Computed values

## Pb3Zn3S2Se4 [P4mm]
r²SCAN results
volumetric mass density: 6.782 g/cm³
mean nearest-neighbor separation: 2.530 Å
a-axis lattice constant: 4.135 Å
lattice parameter c: 17.15 Å
⟨dNN⟩ (Zn site, 6-fold coordination): 2.825 Å

## CsGeFI2 [Pm]
GGA-PBEsol results
volumetric mass density: 4.351 g/cm³
mean nearest-neighbor separation: 2.669 Å
a-axis lattice constant: 5.966 Å
unit cell dimension b: 7.899 Å
lattice parameter c: 7.768 Å
lattice parameter β (conventional cell): 94.20 °